DFT results

We ran r2SCAN meta-GGA on gallium on the nitrogen site (Ga_{N}) in NbN (niobium mononitride) in P-6m2 (rich limits from the elemental reference phases or the onset of spontaneous vacancy formation, neglecting secondary compound phases) (remark: not checked against measurements) and found that its solution energy of Ga under Nb-rich conditions, relative to bulk Ga is 5.28 eV and its solution energy of Ga under N-rich conditions, relative to bulk Ga is 7.93 eV.
We ran PBEsol on r2SCAN geometries on Hf on Ti's site in RuTi in Pm-3m (remark: not checked against measurements) and found that its solution energy of Hf relative to bulk Hf and bulk Ti is 0.28 eV.
We ran RPBE on r2SCAN geometries on Co on Ni's site in Ni2Al3 in P-3m1 (remark: not checked against measurements) and found that its solution energy of Co relative to bulk Co and bulk Ni is 0.36 eV.
We ran RPBE on r2SCAN geometries on Bi on Si's site in Ni3Si in Pm-3m (rich limits set by the pure elements or spontaneous vacancies, ignoring other compounds) (remark: not checked against measurements) and found that its solution energy of Bi under Ni-rich conditions, relative to bulk Bi is 1.42 eV and its solution energy of Bi under Si-rich conditions, relative to bulk Bi is 3.13 eV.
When an interstitial carbon atom (C_{i}) in HfN (hafnium mononitride) in Fm-3m (most stable site, C takes a site of N and pushes that atom out, C next to 6 Hf and 1 N, host N displaced off the lattice sites, C taken from diamond) is calculated with r2SCAN meta-GGA (remark: not checked against measurements), the energy of solution ΔE_sol (ZPE not included) is 3.98 eV.
When silver on the carbon site (Ag_{C}) in MoC (molybdenum monocarbide) in P-6m2 (rich limits from the elemental reference phases or the onset of spontaneous vacancy formation, neglecting secondary compound phases) is calculated with r2SCAN meta-GGA (remark: not checked against measurements), the solution energy of Ag under Mo-rich conditions, relative to bulk Ag is 8.53 eV and the solution energy of Ag under C-rich conditions, relative to bulk Ag is 8.96 eV.
We ran DD-PBE0 on r2SCAN geometries on an Zr atom inserted into amorphous HfO2 (charge state 0, averaged over the lowest-energy site in each cell) (remark: not checked against measurements; a learned potential made the glass; charge or spin leaves the guest in some cells; the glass settled further in some cells) and found that its solution energy with a gas-phase Zr atom as reference is -4.44 eV.
When an Rh atom inserted into amorphous Ta2O5 (charge state 0, averaged over the lowest-energy site in each cell) is calculated with PBEsol on r2SCAN geometries (remark: not checked against measurements; a learned potential made the glass), the solution energy relative to bulk Rh is 2.62 eV and the solution energy with a gas-phase Rh atom as reference is -4.05 eV.
When hafnium on the tantalum site (Hf_{Ta}) in Ta2N (ditantalum nitride) in P-31m (rich limits from the elemental reference phases or the onset of spontaneous vacancy formation, neglecting secondary compound phases) is calculated with r2SCAN meta-GGA (remark: not checked against measurements), the solution energy of Hf under Ta-rich conditions, relative to bulk Hf is -0.69 eV and the solution energy of Hf under N-rich conditions, relative to bulk Hf is -2.23 eV.
We ran optB86b-vdW on r2SCAN geometries on rhenium on the zirconium site (Re_{Zr}) in ZrC (zirconium monocarbide) in Fm-3m (remark: not checked against measurements) and found that its solution energy of Re relative to bulk Re and bulk Zr is 3.05 eV.
When one He atom in GeSe2 (amorphous) (most stable location in one simulation box, center-to-nearest-atom distance in undisturbed glass: 3.69 Å, shortest contact: He···Se 3.70 Å) is calculated with PBE0-D3(BJ) on r2SCAN+rVV10 geometries (remark: not checked against measurements; a learned potential made the glass), the solution energy E_sol (gas-phase reference, negative = bound) is -0.03 eV.
We ran PBEsol on r2SCAN geometries on Cu on Ru's site in RuSi in Pm-3m (remark: not checked against measurements) and found that its solution energy of Cu relative to bulk Cu and bulk Ru is 2.47 eV.
When Ge on N's site in V2N in P-31m (the lowest of the inequivalent sites, rich limits set by the pure elements or spontaneous vacancies, ignoring other compounds) is calculated with RPBE on r2SCAN geometries (remark: not checked against measurements), the solution energy of Ge under V-rich conditions, relative to bulk Ge is 3.14 eV and the solution energy of Ge under N-rich conditions, relative to bulk Ge is 5.69 eV.
When Fe on Nb's site in NbAl3 in I4/mmm is calculated with r2SCAN meta-GGA (remark: not checked against measurements), the solution energy of Fe relative to bulk Fe and bulk Nb is 1.68 eV.
We ran optB86b-vdW on r2SCAN geometries on an interstitial sodium atom (Na_{i}) in Ta2C (tantalum hemicarbide) in P-3m1 (remark: not checked against measurements) and found that its solution energy of Na relative to bulk Na is 8.27 eV.
We ran PBEsol on r2SCAN geometries on palladium on the niobium site (Pd_{Nb}) in NbSi2 (niobium disilicide) in P6222 (rich limits from the elemental reference phases or the onset of spontaneous vacancy formation, neglecting secondary compound phases) (remark: not checked against measurements) and found that its solution energy of Pd under Nb-rich conditions, relative to bulk Pd is 1.79 eV and its solution energy of Pd under Si-rich conditions, relative to bulk Pd is -0.19 eV.